Q: What does DFT-r2SCAN give for a V_Si (q = 0) center in scandium niobium silicide ScNb2Si2 (P4/mbm) (vs. pure elements, 30 atoms/cell)?
A: The defect formation energy is 3.77 eV.

Q: What does MS2 give for a V_S (q = 0) center (site 1 of 5) in ordered SnPtS3.5Te0.5 (Cm) (vs. pure elements, 24 atoms/cell) (remark: doubtful: it includes the strain energy of another functional's geometry)?
A: The defect formation energy is 1.78 eV.

Task: estimate the WC result for a neutral Y vacancy (site 2 of 2) in MgY3Pd2CuAl2 (Amm2) (36-atom cell, from the pure elements) (remark: doubtful: it includes the strain energy of another functional's geometry).
Answer: defect formation energy 3.42 eV

Task: estimate the DFT-r2SCAN result for a V_Cd (q = 0) center in cadmium rhodium fluoride CdRhF6 (R-3) (vs. pure elements, 32 atoms/cell).
Answer: defect formation energy 5.73 eV

Task: estimate the SOGGA result for a V_Zn (q = 0) center in intermetallic La2ScZn (P4mm) (vs. pure elements, 32 atoms/cell) (remark: doubtful: it includes the strain energy of another functional's geometry).
Answer: defect formation energy 1.54 eV

Q: What does DFT-r2SCAN give for a Ti_Mo (q = 0) center (site 1 of 5) in titanium vanadium molybdenum nitride Ti2VMo5N4 (Pmm2) (vs. pure elements, 24 atoms/cell)?
A: The defect formation energy is -1.68 eV.

Task: estimate the DFT-HSE06 result for a V_Li (q = 0) center in intermetallic LiBaBi (P4/nmm) (vs. pure elements, 24 atoms/cell).
Answer: defect formation energy 1.57 eV

Q: What does vdW-DF2 give for a V_O (q = 0) center (next to 2 Mo) in barium molybdenum oxide Ba2MoO4 (I4/mmm) (vs. pure elements, 35 atoms/cell) (remark: doubtful: it includes the strain energy of another functional's geometry)?
A: The defect formation energy is 6.06 eV.